Calculated properties

We ran HSE06 (partly with r2SCAN force constants) + T-matrix and Boltzmann transport on a Si atom occupying an In lattice site (Si_In) in wurtzite indium(III) nitride (P63mc) (defects of charge +1 at 1 × 10²⁰ cm⁻³, no scattering by free electrons or holes) (remark: the same calculation in r2SCAN missed its lab check on dopants that give free carriers) and found that its average phonon-defect relaxation rate 1/τ at 0.5 THz, mass mismatch only is 0.010 ns⁻¹, its average phonon-defect relaxation rate 1/τ at 1 THz, mass mismatch only is 0.15 ns⁻¹, its average phonon-defect relaxation rate 1/τ at 1.5 THz, mass mismatch only is 0.71 ns⁻¹, its average phonon-defect relaxation rate 1/τ at 2 THz, mass mismatch only is 2.1 ns⁻¹, its average phonon-defect relaxation rate 1/τ at 3 THz, mass mismatch only is 16 ns⁻¹ and its average phonon-defect relaxation rate 1/τ at 4 THz, mass mismatch only is 43 ns⁻¹. We ran r2SCAN + T-matrix and Boltzmann transport on an As atom occupying a N lattice site (As_N) in β-silicon nitride (P63/m) (N(6h) site, charge -2, As displaced off the lattice site, without free-carrier scattering, 1e20 cm⁻³ defects) (remark: this method missed its lab check on dopants that give free carriers; this method makes the pure crystal's conductivity far too high) and found that its average phonon-defect relaxation rate 1/τ at 2 THz, mass mismatch only is 0.81 ns⁻¹, its average phonon-defect relaxation rate 1/τ at 3 THz, mass mismatch only is 11 ns⁻¹, its average phonon-defect relaxation rate 1/τ at 4 THz, mass mismatch only is 77 ns⁻¹, its average phonon-defect relaxation rate 1/τ at 6 THz, mass mismatch only is 110 ns⁻¹, its average phonon-defect relaxation rate 1/τ at 8 THz, mass mismatch only is 74 ns⁻¹ and its average phonon-defect relaxation rate 1/τ at 12 THz, mass mismatch only is 58 ns⁻¹.